Nb3PbSn2Zr3 [P-62m] was studied in PET-OMat-S (machine-learned potential), where its Voigt–Reuss–Hill shear modulus equals 39.65 GPa, its modulus of elasticity (Hill average) equals 107.8 GPa, its C11 equals 177.9 GPa, its C12 equals 113.3 GPa, its C13 equals 106.9 GPa and its C33 equals 145.5 GPa.
Within rVV10, Sn2Ge3Te5 [R3m] is found to have a Voigt–Reuss–Hill shear modulus of 19.34 GPa, a modulus of elasticity (Hill average) of 48.48 GPa, a C11 of 75.35 GPa and a C12 of 18.40 GPa.
Within PET-OMat-S (machine-learned potential), Fe13GaIn2 [Amm2] is found to have a Voigt–Reuss–Hill shear modulus of 49.16 GPa, a modulus of elasticity (Hill average) of 130.4 GPa, a maximum zone-centre vibrational frequency of the computational cell of 306.2 cm^-1, a Fe13Ga3–Fe13In3 mixing energy (Amm2 endmembers as reference) of 14.08 meV/atom, an isotropic Poisson ratio (VRH) of 0.326 and a polycrystalline longitudinal elastic wave velocity vl of 4.815 km/s.
Within r2SCAN+D3(BJ), As [P21/c] is found to have a Voigt–Reuss–Hill shear modulus of 18.27 GPa, a modulus of elasticity (Hill average) of 46.06 GPa and an isotropic Poisson ratio (VRH) of 0.261. As measured, As (R-3m) has a Young's modulus of 75.8 GPa.
AlMgPdPt [F-43m] was studied in MACE-MPA-0 (machine-learned potential), where its Voigt–Reuss–Hill shear modulus equals 34.69 GPa, its modulus of elasticity (Hill average) equals 95.96 GPa, its C11 equals 150.7 GPa, its C12 equals 130.0 GPa, its C44 equals 73.20 GPa and its isotropic Poisson ratio (VRH) equals 0.383.
AgCl6FrSn [P312] was studied in PBEsol, where its Voigt–Reuss–Hill shear modulus equals 4.19 GPa, its modulus of elasticity (Hill average) equals 11.48 GPa, its C11 equals 23.47 GPa, its C12 equals 15.27 GPa, its C13 equals 10.09 GPa and its C33 equals 17.29 GPa.
Within MACE-MPA-0 (machine-learned potential), Al12Cr [Im-3] is found to have a Voigt–Reuss–Hill shear modulus of 41.06 GPa, a modulus of elasticity (Hill average) of 105.5 GPa, a C11 of 131.1 GPa, a C12 of 56.82 GPa, a C44 of 43.90 GPa and an isotropic Poisson ratio (VRH) of 0.284.
Within PBEsol, Cs2ZnSbH [P21/m] is found to have a Voigt–Reuss–Hill shear modulus of 7.12 GPa, a modulus of elasticity (Hill average) of 18.48 GPa, a maximum zone-centre vibrational frequency of the computational cell of 1310 cm^-1, an isotropic Poisson ratio (VRH) of 0.298, a polycrystalline longitudinal elastic wave velocity vl of 2.374 km/s and a polycrystalline transverse sound velocity of 1.273 km/s.
Within SevenNet-l3i5 (machine-learned potential), C7Mo5W2 [P-6m2] is found to have a Voigt–Reuss–Hill shear modulus of 164.2 GPa, a modulus of elasticity (Hill average) of 430.9 GPa, a C11 of 564.6 GPa, a C12 of 295.7 GPa, a C13 of 221.8 GPa and a C33 of 856.2 GPa.
Li4S5SeSi2 [Cm] was studied in r²SCAN, where its Voigt–Reuss–Hill shear modulus equals 18.33 GPa, its modulus of elasticity (Hill average) equals 47.36 GPa, its maximum zone-centre vibrational frequency of the computational cell equals 588.8 cm^-1, its Li2SiS3–Li2SiSe3 mixing energy (Cmc21 endmembers as reference) equals 0.823 meV/atom, its isotropic Poisson ratio (VRH) equals 0.292 and its polycrystalline longitudinal elastic wave velocity vl equals 5.316 km/s.
Within r²SCAN, RbK2Br3 [P1] is found to have a Voigt–Reuss–Hill shear modulus of 7.22 GPa, a modulus of elasticity (Hill average) of 18.62 GPa, a RbBr–KBr mixing energy (R3m endmembers as reference) of 4.619 meV/atom, an isotropic Poisson ratio (VRH) of 0.290, a polycrystalline longitudinal elastic wave velocity vl of 2.886 km/s and a polycrystalline transverse sound velocity of 1.569 km/s.
Within PBEsol, Br4Cl2KMgSb [C2] is found to have a Voigt–Reuss–Hill shear modulus of 5.53 GPa, a modulus of elasticity (Hill average) of 14.70 GPa, a maximum zone-centre vibrational frequency of the computational cell of 285.9 cm^-1, a KMgSbCl6–KMgSbBr6 mixing energy (P312 endmembers as reference) of -0.116 meV/atom, an isotropic Poisson ratio (VRH) of 0.330 and a polycrystalline longitudinal elastic wave velocity vl of 2.578 km/s.
SnGeSi5C [I-4] was studied in PET-MAD-S 1.6 (machine-learned potential), where its Voigt–Reuss–Hill shear modulus equals 64.17 GPa, its modulus of elasticity (Hill average) equals 156.7 GPa, its C11 equals 158.2 GPa, its C12 equals 58.73 GPa, its C13 equals 63.89 GPa and its C33 equals 154.6 GPa.
Within PET-OMAD-S (machine-learned potential), SnY4Zn3 [R-3m] is found to have a Voigt–Reuss–Hill shear modulus of 28.64 GPa, a modulus of elasticity (Hill average) of 74.40 GPa, a C11 of 113.1 GPa, a C12 of 43.86 GPa, a C13 of 31.23 GPa and a C33 of 116.6 GPa.
C38-type AlGeMn was studied in PET-OMat-S (machine-learned potential), where its Voigt–Reuss–Hill shear modulus equals 60.89 GPa, its modulus of elasticity (Hill average) equals 156.2 GPa, its C11 equals 182.5 GPa, its C12 equals 110.2 GPa, its C13 equals 64.40 GPa and its C33 equals 235.3 GPa.
Within r²SCAN, chalcopyrite As2GeZn is found to have a Voigt–Reuss–Hill shear modulus of 44.64 GPa, a modulus of elasticity (Hill average) of 110.7 GPa, a C11 of 112.2 GPa, a C12 of 50.02 GPa, a C13 of 50.97 GPa and a C33 of 111.5 GPa.
Within rVV10, HI2Sc [R3m] is found to have a Voigt–Reuss–Hill shear modulus of 15.98 GPa, a modulus of elasticity (Hill average) of 41.01 GPa, a C11 of 85.33 GPa, a C12 of 31.58 GPa, a C13 of 9.08 GPa and a C33 of 40.76 GPa.
AsCrMoP3 [Cm] was studied in PET-OMat-S (machine-learned potential), where its Voigt–Reuss–Hill shear modulus equals 94.51 GPa, its modulus of elasticity (Hill average) equals 231.5 GPa, its maximum zone-centre vibrational frequency of the computational cell equals 412.5 cm^-1, its MoCrAs4–MoCrP4 mixing energy (Cm endmembers as reference) equals 32.21 meV/atom, its isotropic Poisson ratio (VRH) equals 0.225 and its polycrystalline longitudinal elastic wave velocity vl equals 6.632 km/s.
Within MACE-MPA-0 (machine-learned potential), Sc2TaNbO8 [Immm] is found to have a Voigt–Reuss–Hill shear modulus of 86.31 GPa, a modulus of elasticity (Hill average) of 223.2 GPa, a maximum zone-centre vibrational frequency of the computational cell of 762.6 cm^-1, an isotropic Poisson ratio (VRH) of 0.293, a polycrystalline longitudinal elastic wave velocity vl of 7.282 km/s and a polycrystalline transverse sound velocity of 3.939 km/s.
Within EAM (force field), Ta4W5 [P-3m1] is found to have a Voigt–Reuss–Hill shear modulus of 109.9 GPa, a modulus of elasticity (Hill average) of 287.3 GPa, a C11 of 405.7 GPa, a C12 of 178.6 GPa, a C13 of 165.0 GPa and a C33 of 409.4 GPa.
Within SevenNet-0 (machine-learned potential), Al4Ge2RhY2 [I4/mmm] is found to have a Voigt–Reuss–Hill shear modulus of 21.37 GPa, a modulus of elasticity (Hill average) of 59.33 GPa, a C11 of 120.5 GPa, a C12 of 70.27 GPa, a C13 of 71.74 GPa and a C33 of 126.2 GPa.
Ba3SrAu2O [Immm] was studied in MACE-MPA-0 (machine-learned potential), where its Voigt–Reuss–Hill shear modulus equals 16.41 GPa, its modulus of elasticity (Hill average) equals 42.08 GPa, its maximum zone-centre vibrational frequency of the computational cell equals 215.5 cm^-1, its isotropic Poisson ratio (VRH) equals 0.282, its polycrystalline longitudinal elastic wave velocity vl equals 2.889 km/s and its polycrystalline transverse sound velocity equals 1.592 km/s.
Within SevenNet-l3i5 (machine-learned potential), GeIrMgRu [F-43m] is found to have a Voigt–Reuss–Hill shear modulus of 61.93 GPa, a modulus of elasticity (Hill average) of 167.6 GPa, a C11 of 251.8 GPa, a C12 of 160.1 GPa, a C44 of 75.78 GPa and an isotropic Poisson ratio (VRH) of 0.353.
Within PET-MAD-S 1.6 (machine-learned potential), Sc5CuSe5S3 [Cm] is found to have a Voigt–Reuss–Hill shear modulus of 23.28 GPa, a modulus of elasticity (Hill average) of 62.57 GPa, a maximum zone-centre vibrational frequency of the computational cell of 345.5 cm^-1, a Sc5CuS8–Sc5CuSe8 mixing energy (F-43m endmembers as reference) of -1.516 meV/atom, an isotropic Poisson ratio (VRH) of 0.344 and a polycrystalline longitudinal elastic wave velocity vl of 4.938 km/s.